compound; space group; system; theory; remark; result
Mn2CaAs2; P-3m1, #164; under biaxial strain of +2% in the (0001) plane; MS2; "not the ground state; doubtful: the run may have ended in a false, metastable or unconverged electronic or spin state"; "N(E) within ~0.2 eV of E_F 1.022 states/eV per atom; spin polarisation of the electronic states near the Fermi level -18.60 %; max. atomic spin moment m_s 2.073 Bohr magnetons"
AlSr3; P4/mmm, #123; -; vdW-DF2; -; "N(E) within ~0.2 eV of E_F 1.159 states/eV per atom; Fermi-surface average of v_F 2.893 10⁵ m/s; unscreened plasma energy averaged over polarisation directions 2.957 eV; Drude ħω_p (ab-plane component) 3.060 eV; unscreened plasma frequency along c 2.740 eV; mean ρ_0 × λ over crystal directions 22.22 10⁻¹⁶ Ω m²"
Cu3Ag2Ge; R-3m, #166; -; WC; -; N(E) within ~0.2 eV of E_F 0.320 states/eV per atom
Nb2TiZrSi2; P4mm, #99; -; HSE; -; "N(E) within ~0.2 eV of E_F 0.359 states/eV per atom; elastic modulus C11 188.1 GPa; elastic modulus C12 206.0 GPa; elastic modulus C13 81.50 GPa; elastic modulus C33 355.3 GPa; elastic modulus C44 90.44 GPa"